Calculated properties

We ran r2SCAN with spin-orbit coupling on ZnInGaTe₄ [I4̄, No. 82] and found that its valley splitting of the valence edge in r2SCAN is 0.000 meV.
We ran r2SCAN with spin-orbit coupling on ZnBe3Te4 [P-43m] and found that its valley splitting of the valence edge in r2SCAN is 0.000 meV.
We ran r2SCAN with spin-orbit coupling on AgInTeSe [I2₁2₁2₁, No. 24] and found that its valley splitting of the valence edge in r2SCAN is 0.000 meV.